DFT results

When missing In atom near the interface of amorphous Al₂O₃ with amorphous In₃GaZn₂O₈ (at a depth of 2.3 Å in amorphous In₃GaZn₂O₈ from interface 1) is calculated with HISS (remark: one site in one model; includes a wider rearrangement of the stack; the same calculation in HSE06 missed its lab check), the thermodynamic charge-state transition energy (0/-1) measured from the valence band top of amorphous In₃GaZn₂O₈ is 2.09 eV.
When interstitial O atom in the vicinity of the a-HfO₂/a-In₃GaZn₂O₈ interface (d = 2.8 Å from interface 1 into a-HfO₂, first shell: 3 Hf / 1 O (charge +2), 3 Hf (charge -2)) is calculated with DFT (r2SCAN) (remark: one site in one model; a metastable level in HSE06; the glass itself may hold the carrier; includes a wider rearrangement of the stack; the defect moves or rebonds away from this site; the same calculation in HSE06 missed its lab check), the thermodynamic charge-state transition energy (-1/-2) measured from the valence band top of amorphous In₃GaZn₂O₈ is 0.13 eV.